1. In-doped zinc-blende Al₀.₆₇Sc₀.₃₃N (12.5% of cations replaced), stress-free, one quasi-random Al26Sc16In6N48 cell: r2SCAN meta-GGA (remark: not checked against measurements) energy above the wurtzite phase 93.5 meV per formula unit